{"formula": "amorphous SiO₂ with 4.1 OH per 100 Å² of surface", "case": "reaction O-H* + HfCl4 → O-HfCl3* + HCl at a full inhibitor layer of acetic acid (bound by AcOH + OH* → C2H3O2* + H2O; 3.4 per nm²), less one molecule per cell,, lateral cell area: 1.45 nm²", "xc": "HSE06-D3(BJ)//r2SCAN+rVV10", "remark": "not checked against measurements; one patch of a glass that a learned potential made; the slab has a lower form", "transition-state energy (relative to the separated reactants) [eV]": -0.45, "activation barrier (from the adsorbed state) [eV]": 0.79, "shift of the transition-state energy by the inhibitor (inhibited less uninhibited surface, each at its best site) [eV]": 0.28, "reaction energy (from the separated reactants to the adsorbed products) [eV]": -0.79, "reaction energy (from the separated reactants to the separated products) [eV]": -0.51}
{"formula": "pair of neutral As and Rb atoms in vacuum", "case": "lowest state found, referenced to the free atoms", "xc": "scalar-relativistic CCSD(T)", "remark": "not checked against measurements", "interaction energy (0.4 Å apart) [eV]": 3710.9, "interaction energy (0.45 Å apart) [eV]": 2644.9, "interaction energy (0.5 Å apart) [eV]": 1948.5, "interaction energy (0.6 Å apart) [eV]": 1097.1, "interaction energy (0.7 Å apart) [eV]": 613.9, "interaction energy (0.8 Å apart) [eV]": 368.5}
{"formula": "N-doped amorphous In-Zn-O (one N_O, In:Zn = 1:5)", "case": "O site initially coordinated by four Zn (1.94, 1.96, 1.96, 2.03 Å), Fermi level at the CBM, chemical potentials from ½N₂ and ½O₂", "xc": "DFT-HSE06", "remark": "a learned potential made the glass; not checked against measurements, and a related check on crystals missed; a single hole may be bound too weakly; one site in one model", "formation energy (charge 0) [eV]": 4.93}
{"formula": "the gas-phase dissociation IrCp2 → IrCp + Cp", "xc": "B2GP-PLYP-D3(BJ)//ωB97X-D3(BJ)", "remark": "not checked against measurements", "bond dissociation energy at 0 K [eV]": 4.88}
{"formula": "the first transition state in the aqueous cleavage of the Si-O bond of Si(OH)2-O in the ring Si(OH)2O(SiH2O)3 (a cluster model of SiO2) by water", "case": "3 further explicit waters, in pure water, associative path; at this point: Si-O forms", "xc": "B3LYP-D4/C-PCM", "Si-O distance (bond to the leaving group) [Å]": 1.639, "magnitude of the imaginary frequency [cm-1]": 97, "Si-O distance (forming bond) [Å]": 2.244, "angle between the forming bond and the bond to the leaving group [degrees]": 80}
{"formula": "reaction cyclo[CH(SiI2)CHCHCHCH]* → cyclo[CH(SiI)CHCHCHCH]* + I* on Si-terminated hexagonal MoSi2(10-11)", "xc": "harmonic transition-state theory on RPBE//rev-vdW-DF2", "remark": "the surface itself rearranges; no saddle, as the path falls straight to the products", "log10 of the forward rate constant in s⁻¹ (200 °C)": 6.7, "log10 of the forward rate constant in s⁻¹ (300 °C)": 7.5, "log10 of the forward rate constant in s⁻¹ (400 °C)": 8.1, "log10 of the backward rate constant in s⁻¹ (300 °C, per site at unit coverages)": -2.8}
{"formula": "melt-quenched amorphous InGaZnO₄ (quench rate 3 K/ps)", "case": "O atom (bonded to 3 In; 2.83 Å from the defect) at an O vacancy (charge 0; the missing O was bonded to 2 In and 1 Ga; nearest metals Ga at 1.6 Å, In at 1.8 Å, In at 2.4 Å, Ga at 3.3 Å and Zn at 3.4 Å)", "xc": "DFT-r2SCAN", "remark": "not checked against measurements; a learned potential made the glass; with the core hole its sign may differ", "initial-state O 1s binding-energy shift (relative to its element's mean in the defect-free film) [eV]": -0.20, "initial-state O 1s binding-energy shift (relative to the same atom without the defect) [eV]": 0.26}
{"formula": "reaction Ni(CH3N(CH3)CHCH(CH3)O)(dmap)* → Ni(dmap)* + CH3N(CH3)CHCH(CH3)O* on Ni/Si-terminated NiSi(111)", "case": "dmap: 1-dimethylamino-2-propoxide", "xc": "harmonic transition-state theory on RPBE//rev-vdW-DF2", "remark": "the saddle has no imaginary mode on a rigid slab; the barrier may be too low, as DFT didn't follow the whole path", "log10 of the forward rate constant in s⁻¹ (200 °C)": 11.6, "log10 of the forward rate constant in s⁻¹ (300 °C)": 11.9, "log10 of the forward rate constant in s⁻¹ (400 °C)": 12.0, "log10 of the backward rate constant in s⁻¹ (300 °C, per site at unit coverages)": -1.1}